## B4 OZn, zinc monovacancy neighboring a nitrogen-for-oxygen substitution (V_Zn–N_O), charge 0, spin 1/2, about C1 symmetry, nucleus: Zn with 4 O at 1.94 to 2.06 Å, 2.89 Å from the atom with the most spin
r2SCAN on HSE06 geometries results
remark: this charge is never the stable one
quadrupole coupling eQVzz/h of ⁶⁷Zn: 20.3 MHz
net spin on the atom (in its Voronoi cell): 0.005 electrons

## monoclinic GaInO4Zn (#10), manganese-for-gallium substitution (Mn_Ga), Ga and Zn ordered in rows, charge +2, spin 1, about Cs symmetry, nucleus: Zn with 4 O at 1.95 to 2.12 Å, 3.38 Å from the atom with the most spin, mean of 2 alike
DD-PBE0 on HSE06 geometries results
quadrupole coupling eQVzz/h of ⁶⁷Zn: 27.3 MHz
net spin on the atom (in its Voronoi cell): -0.003 electrons